First-principles data

1. a-Al0.6Ti0.4O1.7/InGaAs2 interface: r2SCAN with hybrid band edges (remark: a learned potential made the glass; this method failed its lab check) conduction band offset (CBO, Al0.6Ti0.4O1.7 minus InGaAs2) 2.024 eV, valence band offset (VBO, barrier for holes from InGaAs2 into Al0.6Ti0.4O1.7) 3.308 eV
2. Ni_Co at the 7-fold CoSi2(001)/Si(001) interface, 1.69×10¹⁴ cm⁻²: HSE06 hybrid DFT (remark: the contact is strongly strained; an idealized interface; the same calculation in r2SCAN failed its lab check) E(Co site, 1st atomic layer of CoSi2) − E(main interface site) 0.00 eV, E_rel (replacing Co, CoSi2 atomic layer 3, ref. main interface site) 0.20 eV, E_rel (Co site, CoSi2 interior, main interface site = 0) 0.26 eV
3. P-1 Bi4O7(010) on Fd-3m Ge(111): r2SCAN+rVV10 with HSE06 band edges valence band discontinuity ΔE_v (positive if higher in Bi4O7) -0.86 eV, conduction band discontinuity ΔE_c (positive if higher in Bi4O7) 0.56 eV
4. Pm-3m FeRh(100) on Fd-3m Si(100): r2SCAN+rVV10 (remark: this method failed a lab check: work of separation) work of separation 3.79 J/m^2
5. Rh (111)–CuAlO2 (01−12) interface: r2SCAN+rVV10 (remark: this method failed a lab check: a work of adhesion's change between two substrates) work of separation 1.55 J/m^2, W_ad (capped at 2γ_metal) 1.55 J/m^2, angle of contact 115 °
6. cubic PtIn2 (111) deposited on rhombohedral MgTiO3 (0001): r2SCAN+rVV10 with HSE06 band edges (remark: this method failed a lab check: a barrier's change between two metals on one substrate) E_c − E_F at the interface 1.04 eV, E_F − E_v at the interface 4.23 eV
7. Ir (001)–MgCO3 (10−14) interface: r2SCAN+rVV10 (remark: this method failed a lab check: a work of adhesion's change between two substrates) work of separation 0.80 J/m^2, W_ad (capped at 2γ_metal) 0.80 J/m^2, angle of contact 141 °
8. tetragonal Bi2O2Se (103)/cubic GaAs (110) interface: r2SCAN+rVV10 work of separation 0.65 J/m^2, minimum distance across the interface d_min 1.89 angstrom, interfacial dipole -0.60 eV
9. amorphous Nb0.8Sn0.2O2.4 on GaN: r2SCAN with hybrid band edges (remark: a learned potential made the glass; this method failed a lab check: barrier for electrons) conduction band offset (CBO, Nb0.8Sn0.2O2.4 minus GaN) 0.661 eV
10. Cd2SeTe (001) with a Nb4N5 overlayer: r2SCAN with HSE06 band edges (remark: this method failed its lab check) E_c − E_F at the interface 0.09 eV, E_F − E_v at the interface 1.01 eV
11. a-Ga0.9Si0.1O1.13N0.28/GaN interface: r2SCAN meta-GGA (remark: a learned potential made the glass) insulator mass density ρ 4.671 g/cm3
12. ZnO (10-10) with a Zr2Ni overlayer: r2SCAN with HSE06 band edges (remark: this method failed its lab check) E_c − E_F at the interface -0.32 eV, E_F − E_v at the interface 2.82 eV
13. junction between LaAl0.75Sc0.25O3 and Ba0.5Pb0.5TiO3, coherently strained to (001)-oriented SrTiO3: a dielectric-dependent hybrid with spin–orbit coupling valence band discontinuity ΔE_v (positive if higher in LaAl0.75Sc0.25O3) -1.059 eV, theoretical energy gap of LaAl0.75Sc0.25O3 6.115 eV, theoretical energy gap of Ba0.5Pb0.5TiO3 2.465 eV
14. monolayer WSSe stacked on monolayer MoTeS: r2SCAN+rVV10 binding energy E_b 18.01 meV Å⁻², van der Waals gap 3.444 angstrom, interfacial dipole -0.122 eV
15. junction between In0.5625Al0.4375Sb and In0.75Al0.25Sb, coherently strained to (110)-oriented InSb: HSE06 with spin–orbit coupling conduction band discontinuity ΔE_c (positive if higher in In0.75Al0.25Sb) -0.110 eV, valence band discontinuity ΔE_v (positive if higher in In0.5625Al0.4375Sb) -0.040 eV, theoretical energy gap of In0.5625Al0.4375Sb 0.476 eV, theoretical energy gap of In0.75Al0.25Sb 0.326 eV
16. PdSe2 monolayer/In (101) interface: r2SCAN+rVV10 with HSE06 band edges (remark: this method failed a lab check: a barrier's change between two contacts, against spectra) E_c − E_F at the interface 0.554 eV, E_F − E_v at the interface 1.691 eV